First-principles data

C on O's site next to interstitial Li in monoclinic HfO2 in P21/c (charge 0, spin 1/2, on the O site with 4 Hf at a mean 2.20 Å, about C1 symmetry, nucleus: Hf with 6 O at 2.03 to 2.25 Å and 1 C at 2.31 Å, 2.31 Å from the atom with the most spin) was studied in PBEsol on HSE06 geometries, where its ∫(ρ↑ − ρ↓) dV over the atom's Voronoi cell equals 0.087 electrons.